Computed values

Q: What does r2SCAN+rVV10 give for KLiO (P63/mmc)?
A: The density is 2.55 g/cc, the energy above the convex hull of competing phases is 78 meV/atom and the cohesive energy is 3.33 eV/atom.

Q: What does r2SCAN+rVV10 give for Li5BiSe4 (Immm, no. 71)?
A: The max. Brillouin FOM (n⁷p²/ρv) is 2464.9 10⁻⁹ m² s/kg, the mean refractive index change per unit pressure is 20.18 10⁻³ per GPa, the highest photoelastic stress coefficient is 37.82 per TPa and the maximum M2 (longitudinal acoustic mode) is 35.1 10⁻¹⁵ s³/kg.

Task: estimate the r2SCAN+rVV10 result for Cu3VO4 (copper(I) vanadate) (I-42m, no. 121).
Answer: total magnetic moment per atom 0.00 μB/atom

Task: estimate the r2SCAN result for CdClF (P4/nmm, no. 129).
Answer: static dielectric constant κ 18.7

Q: What does r2SCAN give for KCaCoH6 (F-43m, no. 216)?
A: The density is 2.45 g/cc, the energy above the convex hull of competing phases is -2 meV/atom and the cohesive energy is 2.84 eV/atom.

Q: What does r2SCAN+rVV10 give for Ga7Sb5Se2I2 (Imm2, no. 44)?
A: The atomic volume is 30.0 Å³/atom.

Task: estimate the r2SCAN result for Ti3Te (Pm-3m, no. 221).
Answer: atomic volume 17.7 Å³/atom

Task: estimate the HSE06 result for Cs3AlF6 (Fm-3m) (remark: without LO-TO splitting).
Answer: ω_max(Γ) 548 1/cm

Q: What does HSE06+D3 give for SrSeS (Ima2, no. 46)?
A: The formation energy from the elements is -1.63 eV/atom.

Task: estimate the r2SCAN+rVV10 with independent particles and HSE06's gap, at long wavelengths result for GaSbO4 (gallium antimonate) (I41md, no. 109).
Answer: zero-frequency birefringence at the independent-particle level 0.087 and independent-particle refractive index in the long-wavelength limit 1.94

Task: estimate the r2SCAN+rVV10 result for LiTe (Cmcm, no. 63).
Answer: width of the transparency window above the lowest plasmon 0.24 eV, width of the energy window where the principal components of Re ε differ in sign 2.41 eV, C* value in CIELAB colour space 3, CIE 1976 lightness (L*) 68, CIELAB a* 0.00 and CIE b* -3

Q: What does a calculation of effective masses (r2SCAN on HSE06's structure, without spin-orbit coupling) give for YCuTe2 (P3m1, no. 156)?
A: The lightest principal electron mass is 0.48 m₀, the m*e along the heaviest axis is 1.35 m₀, the electron effective mass for density of states calculations is 1.77 m₀, the energy separation to the next conduction band at the CBM is 1.76 eV, the smallest splitting between the lowest and next conduction bands near the conduction band minimum is 1.55 eV and the average hole effective mass is 0.49 m₀.

Q: What does r2SCAN give for LiMg2Au (P63/mmc)?
A: The atomic volume is 19.0 Å³/atom.

Task: estimate the r2SCAN result for MgCuAl (P-62m, no. 189).
Answer: density 4.08 g/cc, energy above the convex hull of competing phases 80 meV/atom, cohesive energy 3.20 eV/atom and DOS at EF 0.28 per eV per atom

Q: What does r2SCAN+rVV10 give for Li2CuAl (R-3m, no. 166)?
A: The density is 3.17 g/cc, the cohesive energy is 2.92 eV/atom and the DOS at EF is 0.30 per eV per atom.

Task: estimate the r2SCAN result for Tl2In (I4/mmm).
Answer: atomic volume 28.9 Å³/atom